K3InSb2 [Ibam, no. 72] was studied in r²SCAN+rVV10, where its net moment equals 0.0 μB/atom.

Within r²SCANh, ZnTiN2 [P3m1] is found to have a net moment of 0.0 μB/atom.

Within r²SCAN+rVV10, NOF3 [R3m, no. 160] is found to have a net moment of 0.0 μB/atom.

MgHfCo4 [F-43m] was studied in DFT-r2SCAN, where its net moment equals 0.9 μB/atom.

ScMo2C2H [P-3m1, no. 164] was studied in DFT-r2SCAN, where its net moment equals 0.0 μB/atom.

Within r²SCAN0, GaSO3Cl2F [P-1, no. 2] is found to have a net moment of 0.0 μB/atom.

Within DFT-r2SCAN, double perovskite Sr2AlTaO6 [Fm-3m] is found to have a net moment of 0.0 μB/atom.

Within DFT-r2SCAN, VB [I41/amd, no. 141] is found to have a net moment of 0.0 μB/atom.